Calculated properties

DFT (LDA) predicts that Pt4AuNi5 (P4/mmm) has a D(E) averaged from about 0.2 eV below to about 0.2 eV above E_F of 1.635 states/eV per atom, a spin polarisation near the Fermi level of -27.84 % and a maximum local spin moment of 0.531 μ_B.
PBEsol+D3(BJ) gives BaSrSbBr (R3m) an orientationally averaged effective hole mass (harmonic average) of 0.454 m_0.